[PET-MAD-S 1.6 (machine-learned potential)] Nb5Mo4 [I4/mmm, No. 139]: volume per atom = 17.1 Å³ per atom